pseudomorphic Co on Cu(111)
functional: DFT (PBEsol)
remark: the same calculation in r2SCAN+rVV10 missed its lab check on wetting
formation energy per atom of monolayer 1 relative to the unstrained bulk metal (negative = wetting): 0.56 eV
incremental formation energy per atom of layer 2 vs. unstrained bulk metal: -0.15 eV
incremental formation energy per atom of layer 3 vs. unstrained bulk metal: 0.13 eV
difference in surface energy between the 1 ML-covered and clean substrate, film atoms referenced to the bulk metal: 1.64 J/m^2
monolayer binding energy per adatom, relative to atoms in vacuum, for the first ML (> 0 if bound): 5.26 eV
energy change per atom on swapping the first monolayer with the substrate's outermost layer: -0.20 eV

ionization equilibrium C₄H₄O₄ ⇌ H⁺ + C₄H₃O₄⁻ (aqueous), ligand, in any protonation state: maleate
functional: PBE0-D3(BJ)/SMD//B3LYP-D4 with 12 explicit outer waters
remark: the method's mean absolute error on like measurements is 1.6 log units
−log Ka at 25 °C: 1.1

clean m-HfO₂(-111), ligand transfer O* + SO2Cl2 → O-SO2Cl* + Cl*, which hands Cl to a top Hf atom (originally bonded to 6 O), 1.31 nm² surface cell
functional: ωB97M-V//r2SCAN+rVV10
remark: not checked against measurements
E_ads of the reactant prior to reaction (more negative = stronger binding): -0.94 eV

amorphous InGaZnO4, O atom (neighbours Ga at 1.84 Å (which has 3 O), Zn at 1.95 Å (4 O), Zn at 2.09 Å (4 O), In at 2.56 Å (6 O); 3.19 Å from the defect) at an O vacancy (charge +1; the missing O was bonded to 1 Ga and 2 Zn; nearest metals Ga at 1.7 Å, Zn at 2.1 Å, Zn at 2.4 Å, Ga at 3.2 Å and Ga at 3.4 Å)
functional: HSE06 on r2SCAN geometries
remark: a learned potential made the glass; it may ionize in a larger cell; this form is never the stable one in HSE06
s-channel spin population in the atom's projector augmented-wave sphere: 0.006 electrons
p-projected spin density integrated over the atomic PAW sphere: 0.051 electrons

dissociative ionization of gaseous Ti(OH)₄ by electron impact to give Ti(OH)₃ + OH⁺ + 2 e⁻
functional: B2GP-PLYP-D3(BJ)//ωB97X-D3(BJ)
remark: not checked against measurements
0 K thermochemical threshold energy: 17.45 eV

Si(001)-(2×1)-Cl surface, reaction SiH3(g) + Cl* → SiH3Cl(g) (abstraction by a radical) at a surface Ge atom next to Ge, 2.36 nm² surface cell
functional: HSE06-D3(BJ)//r2SCAN+rVV10 with a CCSD(T) cluster correction
remark: not checked against measurements
adsorption energy before reaction, E(adsorbed) − E(separated): -0.13 eV
reaction energy after desorption of the gaseous product, relative to the separated reactants: -1.08 eV
reaction energy to the adsorbed product state, referenced to the separated reactants, before desorption: -1.38 eV
product desorption energy: 0.30 eV

β-Si₃N₄(0001) surface with 6.0 NH₂ and 6.0 NH groups per nm², etch step (*N)2(*NH)Si(NH2) + H2O(g) → (*N)2(*NH)Si(OH) + NH3(g) (H2O replacing NH2), 1.50 nm² surface cell
functional: ωB97M-V//r2SCAN+rVV10
remark: r2SCAN+rVV10 missed its lab check on barriers
activation energy Ea, referenced to the adsorbed state: 1.65 eV
TS energy relative to separated reactants: 1.26 eV
transition-state energy relative to the adsorbed products: 2.19 eV

SiH₃F(ads) → SiH₃(ads) + F(ads) on the Mo(321) surface
functional: rev-vdW-DF2
remark: this method missed its lab check; it probably has a faster way to split; only an estimate, as no saddle converged
activation energy from the adsorbed reactant: 0.65 eV
apparent activation barrier, referenced to the gas-phase reactant: -1.66 eV

amorphous SiO2 with 4.1 OH per nm², reaction O-SiH2(NHtBu)* + H2O → O-SiH2(OH)* + tBuNH2 (co-reactant's ligand exchange; following O-H* + SiH2(NHtBu)2 → O-SiH2(NHtBu)* + tBuNH2; the grafted Si is bonded to one O of the surface), 1.45 nm² cell
functional: HSE06-D3(BJ)//r2SCAN+rVV10
remark: not checked against measurements; one patch of a glass that a learned potential made; the by-product is still bonded
reaction energy to the adsorbed product state, referenced to the separated reactants, before desorption: -0.32 eV
product desorption energy: 0.19 eV

InAs (F-43m) with Si on 3.7% of the In sites (6.6×10²⁰ cm⁻³), periodic array of neutral dopants, at the undoped r2SCAN+rVV10 lattice, no spin-orbit coupling
functional: r2SCAN meta-GGA
remark: the same calculation in HSE06 missed its lab check; the band is ill-defined at some k-points; the Fermi level is uncertain; the sampled k-points may miss some valleys
εF − εv: 1.402 eV
blue shift of the absorption edge: 1.378 eV

CH on Ru(10-11)
functional: rev-vdW-DF2
d(C_ads–Ru_surf), shortest: 2.11 Å
r(C–H) within the adsorbate: 1.11 Å

formation of the [Co(C₂O₄)(OH)(H₂O)₃]⁻ anion by H⁺ release from aqueous [Co(C₂O₄)(H₂O)₄], ligand, in any protonation state: oxalate
functional: PBE0-D3(BJ)/SMD//B3LYP-D4 with 12 explicit outer waters
remark: the same calculation in ωB97M-V/SMD missed its lab check; the method's mean absolute error on like measurements is 2.2 log units
−log Ka at 25 °C: 10.8

Ga vacancy near the interface of Al2O3 on GaN(0001), 6.1 Å deep in GaN from interface 1, the Ga-polar (0001) face of GaN in contact with Al₂O₃, 4-fold N coordinated
functional: HSE06 hybrid DFT
remark: one site in one model; a broken-symmetry spin state; this method missed its lab check
effective electron correlation energy, U_eff, of the defect in charge state 0: 0.68 eV

As in place of one Si atom 4.4 Å below the Si-terminated C54-TiSi2(111) surface, axes a < b < c
functional: BEEF-vdW on rescaled rev-vdW-DF2 geometries
remark: the same calculation in rev-vdW-DF2 missed its lab check on pure metals; the clean surface is partly reconstructed
As-on-Si defect formation energy E_f (chemical potentials: gas-phase AsH₃ − 3/2 H₂ for As, elemental solid for Si): -0.48 eV

amorphous In-Ga-Zn oxide (In:Ga:Zn = 10:1:1), In atom (bonded to 5 O; to 4 O without the defect; 3.19 Å from the defect) at an O vacancy (charge 0; the missing O was bonded to 3 In; nearest metals In at 1.4 Å, In at 2.1 Å, In at 2.2 Å, In at 3.2 Å and In at 3.6 Å)
functional: r2SCAN meta-GGA
remark: such values missed their lab check, which had only other elements; a learned potential made the glass
¹¹⁵In quadrupole coupling C_Q (eQV_zz/h): 284 MHz
quadrupolar asymmetry parameter ηQ: 0.52

Cr-doped wurtzite AlN with Cr on 16.7% of cation sites, zero external stress, single Al₄₀Cr₈N₄₈ SQS cell, lowest-lying free (unconstrained) switching path found, 48-f.u. cell
functional: r2SCAN+rVV10
remark: not checked against measurements; an electronic state is unsure
polarization switching barrier: 79.7 meV per formula unit